Calculated properties

Compound, System, Functional, Remark, Elastic momentum-transfer cross section Q_m at 100 eV [Å²], Elastic momentum-transfer cross section Q_m at 300 eV [Å²], Elastic momentum-transfer cross section Q_m at 1000 eV [Å²], Elastic momentum-transfer cross section Q_m at 3000 eV [Å²]
an isolated pair of neutral Al and Pb atoms, "lowest electronic state found, classical scattering by the repulsive part of the potential, by centre-of-mass energy", scalar-relativistic LDA, not checked against measurements, 4.14, 2.55, 1.33, 0.665